DFT results

With r²SCAN+rVV10, we obtain for Ca2As [I4/mmm, No. 139] a vibrational free energy (50 K) of 27 meV/atom, a vibrational free energy (100 K) of 22 meV/atom, a vibrational free energy (200 K) of 1 meV/atom, a vibrational free energy (298 K) of -31 meV/atom, a vibrational free energy (600 K) of -174 meV/atom and a vibrational free energy (1000 K) of -423 meV/atom.